DFT results

According to r²SCAN, monoclinic NpTi2O6 in C2/m has an electron effective mass m_e* at 4° from c of 5.6 m₀ and an effective mass of electrons along the crystallographic b axis of 50 m₀.
According to r²SCAN, monoclinic Sc6Rh2O in P21/c has a volume of 18.3 Å³ per atom.
According to r²SCAN, CaMgZn in P4/nmm has a volume of 24.8 Å³ per atom.
According to r²SCAN, tetragonal ZrMn2Al5 in I4/mmm has a number of electrons in occupied 4d states per Zr atom of 3.6, a normalized first moment of the occupied Zr 4d projected density of states about E_F of -2.34 eV, a number of electrons in occupied 3d states per Mn atom of 5.9, a normalized first moment of the occupied Mn 3d projected density of states about E_F of -2.42 eV, a number of electrons in occupied 3p states per Al atom of 2.2 and a normalized first moment of the occupied Al 3p projected density of states about E_F of -3.70 eV.
According to r²SCAN, tetragonal VPdCu in P4/nmm has a free-carrier plasma energy without interband screening of 4.67 eV, a minimum principal-axis bare plasma energy ħω_p,min of 3.93 eV, a lowest bulk plasmon energy of 10.52 eV, a quasi-static Q_LSPR (−ε_1/ε_2) at 633 nm of 0.04, a solar absorptance α_s (opaque) of 35 % and a visible light transmittance of a 10 nm film of 15 %.
At the r²SCAN level, orthorhombic K5NbO4Cl2 in Amm2 shows a size of the Cl NMR quadrupolar coupling C_Q of 6.14 MHz and a Cl NQR frequency ν_NQR (highest line) of 3.17 MHz.
At the r2SCAN + SOC level, triclinic C8H20Cl2N2O3Pt in P-1 shows a valence-band spin-splitting energy of 0.00 meV, an α (VB spin splitting) of 0.00 eV Å, a spin-splitting energy ΔE (CB) of 0.00 meV and a k-linear conduction-band spin-splitting coefficient of 0.00 eV Å.
According to r2SCAN+rVV10, rhombohedral LiNpCl6 in R-3 has an effective density of states for holes at T = 300 K of 7.3e+20 cm⁻³, a valence-band separation E_v1 − E_v2 within the VBM spin channel of 0.23 eV and an absolute energy difference between the majority- and minority-spin VBMs of 0.86 eV.